Simulation summary

Crystal	Symmetry	Case	Method	Remark	Result
BrH2K3	No. 164	-	GGA-PBEsol	-	lowest optical phonon at the zone centre (negative if imaginary) 60.20 cm⁻¹; mean electronic relative permittivity 2.783; long-wavelength refractive index (mean over directions) 1.668; birefringence (extraordinary less ordinary index) 0.002
CoIrNbRu	No. 47	-	DFT-LDA	-	lowest optical phonon at the zone centre (negative if imaginary) 145.4 cm⁻¹
Be4CsP3	No. 123	-	r2SCAN meta-GGA	-	computed smallest direct gap 1.203 eV
BaMo2O4	No. 141	lattice parameters set to CaMo2O4 values	WC	-	net moment 0.00 μB/atom
laitakarite (Bi4Se3)	R-3m	-4.5% uniaxial strain along [1-100], other dimensions held	MACE-MPA-0+D3(BJ) (machine-learned potential)	-	energy relative to the unstrained cell 14.95 meV/atom; uniaxial stress, positive in tension -3.604 GPa
Ga2ScAsS3	Cm	-	GGA-PBEsol	-	volume 24.1 Å³/atom
RuSSb	No. 14	-	PET-OMAD-S (machine-learned potential)	without LO-TO splitting	top optical phonon 418 cm-1
Pb3ZnSe4	I-42m	-	r2SCAN meta-GGA	-	computed smallest direct gap 0.884 eV
AsN3Nb2Ta2	No. 25	biaxially strained by -0.8% in the (001) plane	GGA-PBEsol	without LO-TO splitting	top optical phonon 546 cm-1
Al6As5P	No. 115	at a pressure of 3 GPa	GW (G₀W₀@r²SCAN)	-	computed smallest direct gap 2.190 eV
AuCa2	No. 64	uniaxially strained by -1% along [100]	HISS	-	computed band gap 0.00 eV
Cd2HgS6Zn3	No. 156	-	r²SCAN+SOC	-	hole mass (harmonic mean over directions) 0.501 m_e
Pb2Si	P3m1	-	GGA-PBEsol	-	computed band gap 0.00 eV
F6TaTl	No. 166	-	r2SCAN meta-GGA	-	volume 16.9 Å³/atom
Cu3In4	No. 65	-	WC	-	density of states within about 0.2 eV of the Fermi level 0.325 states/eV per atom
Pb4S2SeTe	No. 99	-	SevenNet-0 (machine-learned potential)	without LO-TO splitting	top optical phonon 194 cm-1